DFT results

We ran DFT-r2SCAN on fcc Cu Σ11 (113)[1-10] symmetric tilt grain boundary containing Ni solute (substituting for Cu 2.2 Å from the boundary plane, one solute atom per 0.85 nm²) (remark: this method missed its lab check) and found that its E_seg vs. substitutional solute in bulk Cu (E_seg < 0: segregation favored) is 0.04 eV.